When an O atom (in CH3O3S; bonded to S, and to Si of the surface) of reacted MeSO3H (split into CH3O3S (on Si) and H (on O)) on dried amorphous SiO2, with strained, exposed Si and 1.4 free OH per nm² (coverage 0.69 per nm²) is calculated with r2SCAN on r2SCAN+rVV10 geometries (remark: one small patch, and a learned potential made the glass; the surface is metastable, as it has a lower form; other products may be lower), the Bader charge of O (ground state) is -1.45 e, the Bader charge of O (with the core hole, counting its charge) is -0.83 e and the adsorbate's gain of Bader electrons with the core hole (which overstates the charge transfer) is 0.13.

We ran r2SCAN on r2SCAN+rVV10 geometries on a surface O atom (bonded to H and Hf; accepting an H bond from O; level with the surface's top heavy atom; one of 3 alike) of OH-terminated m-HfO₂(1̄11) (terminal OH: 2.3 nm⁻², bridging OH: 2.3 nm⁻²) and found that its Bader charge of O (ground state) is -1.27 e and its Bader charge of O (with the core hole, counting its charge) is -0.77 e.

We ran DFT-r2SCAN on a H interstitial complexed with a C substitutional on O (Hᵢ–C_O) in alpha-aluminum oxide (R3̄c) (defect charge of +1) and found that its Bader charge of O (mean over 2 atoms 4.5 Å from the defect's centre) is -1.67 e, its Bader charge of Al (one atom 4.6 Å from the defect's centre) is 2.49 e and its Bader charge of O (one atom 5.0 Å from the defect's centre) is -1.67 e.